{"formula": "wurtzite GaN", "sg": "P63mc", "case": "B on Ga's site next to B on Ga's site, charge +1, spin 1/2, about C1 symmetry, nucleus: Ga with 4 N at 1.93 to 2.00 Å, 2.0 Å from the atom with the most spin", "xc": "HSE06", "remark": "the isotropic part lacks core polarization", "isotropic ⁶⁹Ga hyperfine coupling a [MHz]": -95.8, "axial ⁶⁹Ga hyperfine coupling b (A∥ = a + 2b) [MHz]": -1.30}